Simulation summary

When MAX-phase Zr2InN (sheared by +2.25% between the [0001] and [1-100] axes) is calculated with r²SCAN, the mean nearest-neighbour distance is 2.469 Å, the smallest first-neighbour distance of nitrogen is 2.262 Å and the longest N bond length in the first coordination shell is 2.287 Å. We ran r²SCAN on MgCd2Zn2O5 [P1, No. 1] (biaxially strained by -3% in the (001) plane, cell otherwise fixed) and found that its mean nearest-neighbour distance is 1.970 Å, its smallest first-neighbour distance of zinc is 1.917 Å and its longest Zn bond length in the first coordination shell is 1.957 Å. When Ti2RhNi8 [C2/m] (on the lattice of V2RhNi8) is calculated with r²SCAN, the mean nearest-neighbour distance is 2.432 Å and the average distance from the Ti site to its 12 nearest neighbors is 2.523 Å. We ran PBEsol on aluminum telluride [Imm2, No. 44] (at the lattice parameters of Ga2Te3) and found that its mean nearest-neighbour distance is 2.592 Å and its average distance from the Al site to its 4 nearest neighbors is 2.634 Å.